Simulation summary

AcS6UZr in P-31c, trigonal / r2SCAN+rVV10 / average Bader charge of Ac: 2.19 e / average Bader charge of U: 2.20 e / average Bader charge of Zr: 2.22 e / average Bader charge of S: -1.10 e